r²SCAN-L predicts that Cu2AgSn3Sb3 [R3] (remark: doubtful: it includes the strain energy of another functional's geometry) has a mixing enthalpy with respect to P3m1 CuSnSb and P3m1 AgSnSb of 15.57 meV per atom.